Computed values

DFT-LDA gives Ga3AlAs3Sb (space group Cm) a calculated minimum vertical band gap of 0.208 eV.

PBE0 gives ScAg₃F₂Cl₄ (space group I4/mmm) (at the lattice parameters of Na₃ScF₂Cl₄) a calculated minimum vertical band gap of 5.077 eV.

DFT-LDA gives NbAlC₂ (space group P6₃mc) (at the lattice parameters of AlVC₂) a calculated minimum vertical band gap of 0.234 eV.

HSE06@PBE gives Sn5Ge3O8 (space group Imm2) (+0.75% biaxial strain in the (001) plane) a calculated minimum vertical band gap of 1.216 eV.

r2SCAN meta-GGA gives cristobalite-type BPO4 (space group I-4) (+1% uniaxial strain along [100], other dimensions held) a calculated minimum vertical band gap of 8.382 eV.

DFT (PBEsol) predicts that Ta₃NaO₈ (space group Pmmn) has a calculated minimum vertical band gap of 3.130 eV.

Experimentally, Al0.5In0.5N (alloy, wurtzite, P63mc) has an optical gap of 2.56 eV (film, sputtered on sapphire, degenerate n-type 10^20-10^21 cm-3, Burstein-Moss shifted). GW (G₀W₀@PBE) gives ordered Al₀.₅In₀.₅N (space group P3m1) (at the lattice parameters of AlGaN₂) a calculated minimum vertical band gap of 2.708 eV.

DFT-LDA gives HgMg₂PAs (space group P3m1) (remark: doubtful: the gap is so narrow that the bands may be crossed or inverted) a calculated minimum vertical band gap of 0.174 eV.

PBE0 predicts that AlInSc₄N₆ (space group C2/m) (uniaxial strain ∥ [001]: +2%) has a calculated minimum vertical band gap of 2.897 eV.

TPSS gives ZnHgCd₂S₄ (space group P3m1) (+1.6% (0001) biaxial strain, out-of-plane dimension fixed) a calculated minimum vertical band gap of 0.777 eV.

PBE0@PBE predicts that GaLuO₃ (space group P6₃/mmc) has a calculated minimum vertical band gap of 5.518 eV.

mBJ gives BeCdSSe (space group Pmm2) a calculated minimum vertical band gap of 2.659 eV.